First-principles data

Calculations on a Ga atom (bonded to 4 O; 2.48 Å from the defect) at an O vacancy holding two H (charge +2; as one H on metal and a hydroxyl; the missing O was bonded to 1 In, 1 Ga and 1 Zn; nearest metals Zn at 1.9 Å, Ga at 2.0 Å, In at 2.5 Å, Ga at 2.7 Å and Ga at 3.1 Å) in amorphous InGaZnO4 with r²SCAN (remark: such values missed their lab check; a learned potential made the glass) yield a quadrupole coupling C_Q of ⁷¹Ga of 27.8 MHz and a field-gradient asymmetry η of 0.16.